DFT results

Compound	Case	Method	Remark	Result
CH<sub>3</sub>OH* dissociation into CH<sub>3</sub>* and OH* on O-precovered Ru(10-15) (8.9 O/nm²)	1.35 nm² cell	optB88-vdW//rev-vdW-DF2	the same calculation in rev-vdW-DF2 missed its lab check on clean surfaces' barriers; the layer rearranges into a higher form than its reference, and a lower one may exist; the search may have missed a lower arrangement of the layer	activation barrier for the back reaction starting from separately adsorbed products 1.62 eV
surface reaction BH<sub>3</sub>_ads → BH<sub>2</sub>_ads + H_ads on Mo(321) with 3.6 × 10¹⁴ cm⁻² of preadsorbed N(CH<sub>3</sub>)<sub>2</sub>	1.11 nm² cell	optB88-vdW//rev-vdW-DF2	the same calculation in rev-vdW-DF2 missed its lab check on clean surfaces' barriers; the layer rearranges into a higher form than its reference, and a lower one may exist	activation barrier for the back reaction starting from separately adsorbed products 0.59 eV
Si<sub>3</sub>H<sub>8</sub>* → SiH<sub>3</sub>SiH<sub>2</sub>SiH<sub>2</sub>* + H* on Co/Si-terminated CoSi(100) with 0.6 iPr-dad per nm²	1.56 nm² cell, iPr-dad: 1,4-diisopropyl-1,4-diazabutadiene	r²SCAN+rVV10//rev-vdW-DF2	the same calculation in rev-vdW-DF2 missed its lab check on clean surfaces' barriers; an adsorbed state may be short-lived; the slab's lower magnetic state isn't used	activation barrier for the back reaction starting from separately adsorbed products 1.16 eV
the reaction SiH2Cl2* → SiH2Cl* + Cl* on Si-terminated Mo3Si(110) precovered with 3.7 PF3 per nm²	1.35 nm² cell	optB88-vdW//rev-vdW-DF2	the same calculation in rev-vdW-DF2 missed its lab check on clean surfaces' barriers; the layer rearranges into a higher form than its reference, and a lower one may exist	activation barrier for the back reaction starting from separately adsorbed products 0.55 eV; energy of the activated complex relative to the reactant in the gas phase -0.37 eV; transition-state energy relative to that on the clean surface, both referenced to the gas phase 0.73 eV
the reaction SiH2I2* → SiHI2* + H* on Si-terminated tetragonal MoSi2(112) precovered with 2.4 (CH3)3CN per nm²	1.65 nm² cell	RPBE//rev-vdW-DF2	the barrier may be too low, as DFT didn't follow the whole path	activation barrier for the back reaction starting from separately adsorbed products 0.84 eV; energy of the activated complex relative to the reactant in the gas phase 1.14 eV